Simulation summary

At the r²SCAN molecular dynamics level, the recoil ejection of Cu from the surface of surface obtained by adding 18.2 H atoms per nm² to bare Cu(111) (Cu launched straight out along the surface normal, E_recoil = 5.688 eV, 9×Cu-Cu + 3×Cu-H bonds, 0.85 Å under the highest atom, A = 0.66 nm², T = 0 K, one run) shows a force pulling the Cu back (at 13.95 fs) of 0.72 eV/Å, a force pulling the Cu back (at 24.95 fs) of 1.04 eV/Å, a force pulling the Cu back (at 38.15 fs) of 1.79 eV/Å, a force pulling the Cu back (at 53.55 fs) of 1.94 eV/Å, a force pulling the Cu back (at 71.15 fs) of 2.41 eV/Å and a force pulling the Cu back (at 93.15 fs) of 1.61 eV/Å.